At the TPSS level, Ti2SiGeO8 in I-4m2, No. 119 shows a hole mass (harmonic mean over directions) of 2.221 m_e and a median energy of the optical transitions of 5.614 eV.
At the GLLB-SC level, NaAgI6 in P-1, No. 2 shows a calculated band gap of 0.79 eV.
At the DFT (PBEsol) level, Mn4Co5 in I4/mmm, No. 139 (uniaxial [100] strain of +3.6%) shows a net magnetic moment of 1.93 μB per atom.
At the DFT (r2SCAN) level, CoRu2Ni3GeSi5 in P4mm, No. 99 shows a formation energy of -0.34 eV per atom.